DFT results

tetragonal ZnF2 by DFT-PBEsol → softest optical mode frequency at q = 0 (negative if unstable) 56.03 cm⁻¹
SrAl2HfO6 [R32, No. 155] by MACE-MPA-0+D3(BJ) (machine-learned potential) → softest optical mode frequency at q = 0 (negative if unstable) -231.1 cm⁻¹
Ca2TiPbO6 [Fm-3m] by DFT-PBEsol → softest optical mode frequency at q = 0 (negative if unstable) -238.3 cm⁻¹, average high-frequency dielectric constant 5.502
antifluorite Li2S [Fm-3m], +2% biaxial strain in the (001) plane, other dimensions held by AM05 → softest optical mode frequency at q = 0 (negative if unstable) 298.9 cm⁻¹, average high-frequency dielectric constant 3.842, isotropically averaged refractive index n(λ → ∞) 1.960, linear birefringence (e-ray index minus o-ray index) -0.004
TiNiGe2Si2 [F222, No. 22] by SevenNet-0 (machine-learned potential) → softest optical mode frequency at q = 0 (negative if unstable) -32.95 cm⁻¹
TaAs [I41md], +3% biaxial strain in the (110) plane, other dimensions held by PET-OMat-S (machine-learned potential) → softest optical mode frequency at q = 0 (negative if unstable) 112.2 cm⁻¹
RbCuVN2 [P-4m2] by SevenNet-0 (machine-learned potential) → softest optical mode frequency at q = 0 (negative if unstable) -138.7 cm⁻¹
Sn2BiTaO6 [R-3] by SevenNet-0 (machine-learned potential) → softest optical mode frequency at q = 0 (negative if unstable) -72.59 cm⁻¹
SnSiC2 [P-4m2, No. 115], +1.6% biaxial strain in the (001) plane by DFT-PBE → softest optical mode frequency at q = 0 (negative if unstable) 231.7 cm⁻¹, average high-frequency dielectric constant 8.733, isotropically averaged refractive index n(λ → ∞) 2.955
InBN2 [P-62m, No. 189] by rev-vdW-DF2 → softest optical mode frequency at q = 0 (negative if unstable) -207.9 cm⁻¹
Ga4Sb3Bi [P-4m2, No. 115] by SevenNet-l3i5 (machine-learned potential) → softest optical mode frequency at q = 0 (negative if unstable) 38.19 cm⁻¹
Hf4CN2 [I-4m2, No. 119] by PET-OMat-S (machine-learned potential) → softest optical mode frequency at q = 0 (negative if unstable) 129.0 cm⁻¹
Sb2STe2, 2D slab by DFT-PBEsol → softest optical mode frequency at q = 0 (negative if unstable) 49.88 cm⁻¹
TiO2 [P42/nmc, No. 137], at 8 GPa by DFT-PBEsol → softest optical mode frequency at q = 0 (negative if unstable) -113.4 cm⁻¹
PdNiIn2Sn4 [P-3m1, No. 164] by vdW-DF-C09 → softest optical mode frequency at q = 0 (negative if unstable) 40.67 cm⁻¹
WMo [Cmmm, No. 65], +4.5% biaxial strain in the (010) plane, other dimensions held by EAM (force field) → softest optical mode frequency at q = 0 (negative if unstable) 132.8 cm⁻¹